Simulation summary

## trigonal Zn4Cd4S7Se (space group P3m1)
PET-OMAD-S (machine-learned potential) results
lowest optical-branch frequency at the BZ center (negative for an imaginary mode): 19.51 cm-1

## HfZrV2Ge2 (space group P4mm)
r2SCAN meta-GGA results
volume: 16.6 A^3/atom

## NbAu5 (space group Cmmm), -2.4% uniaxial strain along [001]
optB88-vdW results
volume: 18.0 A^3/atom

## cubic CdNaCs2F6 (space group Fm-3m), under an applied pressure of 4 GPa
SevenNet-l3i5 (machine-learned potential) results
volume: 17.4 A^3/atom